Computed values

At the GGA-PBEsol level, the (100) LaGa2Al4 surface (space group #65) (8.5 Å thick) shows a density of states within about 0.2 eV of the Fermi energy of 0.510 states/eV per atom.
At the GGA-PBEsol level, the (100) Rh4Ni5 surface (space group #139) (11.6 Å thick) shows a density of states within about 0.2 eV of the Fermi energy of 1.775 states/eV per atom, a DOS spin polarization near EF of -25.85 % and a maximum atom-resolved spin moment of 0.821 μB.
At the SOGGA level, a (111) surface slab of Ti6Al2C (approximately 14 Å thick, indexed in the unit cell of the ordered structure) shows a density of states within about 0.2 eV of the Fermi energy of 1.264 states/eV per atom, a DOS spin polarization near EF of 18.68 % and a maximum atom-resolved spin moment of 0.378 μB.
At the r²SCAN level, La2RuPd (space group #225) shows a density of states within about 0.2 eV of the Fermi energy of 0.568 states/eV per atom and an avg. Fermi velocity vF of 3.879 10⁵ m/s.
According to rev-vdW-DF2, a sheet of HfTiS2Se2 (space group P2/m) (1 layer) has a density of states within about 0.2 eV of the Fermi energy of 0.142 states/eV per atom.
At the GGA-PBEsol level, the (10-10) Nb2V3Fe surface (space group #194) (4.3 Å thick) shows a density of states within about 0.2 eV of the Fermi energy of 1.333 states/eV per atom.
According to SOGGA, the (11-20) surface of Sc2C (discandium carbide) (space group #164) (6.6 Å thick) has a density of states within about 0.2 eV of the Fermi energy of 0.722 states/eV per atom.
According to GGA-PBEsol, the (110) Ti2CoCu surface (space group #225) (8.4 Å thick) has a density of states within about 0.2 eV of the Fermi energy of 1.018 states/eV per atom.
According to HSE06, a (100) surface slab of Ti2MoAl3 (about 8 Å thick, orientation given in the ordered crystal's axes, with silicon in place of the outermost aluminum) has a density of states within about 0.2 eV of the Fermi energy of 0.386 states/eV per atom.
According to r²SCAN, TiW3 (space group #225) has a density of states within about 0.2 eV of the Fermi energy of 0.776 states/eV per atom and an avg. Fermi velocity vF of 5.868 10⁵ m/s.
According to GGA-PBEsol, the (100) ThCuPO surface (space group #129) (11.6 Å thick) has a density of states within about 0.2 eV of the Fermi energy of 0.088 states/eV per atom.
At the HSE06 level, the (11-20) Ti3AgS6 surface (space group #148) (8.8 Å thick) shows a density of states within about 0.2 eV of the Fermi energy of 0.184 states/eV per atom.
According to r²SCAN, the (010) Ti3C2O surface (space group #12) (4.5 Å thick) has a density of states within about 0.2 eV of the Fermi energy of 0.307 states/eV per atom.
At the HSE06 level, the (110) MoIr5 surface (space group #12) (10.4 Å thick) shows a density of states within about 0.2 eV of the Fermi energy of 0.722 states/eV per atom.
According to HISS+SOC, the (110) surface of MgHfZrZn (space group P4mm) (6.5 Å film) has a density of states within about 0.2 eV of the Fermi energy of 0.768 states/eV per atom.
At the HSE06 level, the (010) LaAu3As2 surface (space group #2) (14.1 Å thick) shows a density of states within about 0.2 eV of the Fermi energy of 0.111 states/eV per atom.
At the r2SCAN+SOC level, the (010) surface of La2WMoC3 (space group Cm) (8.5 Å film) shows a density of states within about 0.2 eV of the Fermi energy of 0.466 states/eV per atom.
According to GGA-PBEsol, the (110) NbVMo2 surface (space group #225) (8.8 Å thick) has a density of states within about 0.2 eV of the Fermi energy of 0.973 states/eV per atom.
According to r²SCAN, the (100) YbNi2P2 surface (space group #139) (7.7 Å thick) (remark: doubtful) has a density of states within about 0.2 eV of the Fermi energy of 1.078 states/eV per atom.
According to GGA-PBEsol, the (110) surface of Zr2Cu (space group I4/mmm) (6.8 Å film) has a density of states within about 0.2 eV of the Fermi energy of 1.368 states/eV per atom.
At the r²SCAN level, the (110) surface of VIr2Zn (space group P4/mmm) (9.9 Å film) shows a density of states within about 0.2 eV of the Fermi energy of 0.635 states/eV per atom.
At the LDA level, the (100) TiRuSi surface (space group #62) (12.1 Å thick) shows a density of states within about 0.2 eV of the Fermi energy of 0.788 states/eV per atom.
According to EV93, the (101) surface of Ta5RhPt4 (space group P4/mmm) (5.5 Å film) has a density of states within about 0.2 eV of the Fermi energy of 0.779 states/eV per atom.
At the r²SCAN level, Ti2WMoC4 (space group #12) shows a density of states within about 0.2 eV of the Fermi energy of 0.313 states/eV per atom.
According to GGA-PBEsol, a sheet of HfCrS2Te2 (space group P2/m) (1 layer) has a density of states within about 0.2 eV of the Fermi energy of 0.368 states/eV per atom, a DOS spin polarization near EF of 57.01 % and a maximum atom-resolved spin moment of 2.973 μB.
According to BEEF-vdW, the (100) V3Mo8 surface (space group #12) (4.7 Å thick) has a density of states within about 0.2 eV of the Fermi energy of 1.064 states/eV per atom.
According to vdW-DF-C09, CaLaCo4P4 (space group #123) has a density of states within about 0.2 eV of the Fermi energy of 0.656 states/eV per atom, a DOS spin polarization near EF of 11.81 % and a maximum atom-resolved spin moment of 0.495 μB.
According to r²SCAN, a (001) surface slab of Fe5Ni6Ge (about 10 Å thick, orientation given in the ordered crystal's axes, with chromium in place of the outermost iron) has a density of states within about 0.2 eV of the Fermi energy of 0.710 states/eV per atom, a DOS spin polarization near EF of -19.13 % and a maximum atom-resolved spin moment of 3.617 μB.
According to r²SCAN, the (10-10) surface of Mg6Y2Zr (space group P6/mmm) (7.7 Å film) has a density of states within about 0.2 eV of the Fermi energy of 1.120 states/eV per atom.
According to GGA-PBEsol, the (110) Co3Al2Si surface (space group #123) (7.9 Å thick) has a density of states within about 0.2 eV of the Fermi energy of 0.455 states/eV per atom, a DOS spin polarization near EF of 7.77 % and a maximum atom-resolved spin moment of 0.234 μB.
According to r²SCAN, a (100) surface slab of MnAu3 (ca. 8 Å thick, outermost gold exchanged for silver) has a density of states within about 0.2 eV of the Fermi energy of 0.438 states/eV per atom and a maximum atom-resolved spin moment of 4.477 μB.
At the AM05 level, the (110) TaPtCuZn surface (space group #216) (17.4 Å thick) shows a density of states within about 0.2 eV of the Fermi energy of 0.543 states/eV per atom.